Computed values

PET-OMAD-S (machine-learned potential) run on Pb7S2Se3Te2 (P-1), neutral Te-on-Se antisite (site 2 of 2), 28-atom cell, from the pure elements finished: formation energy = 0.44 eV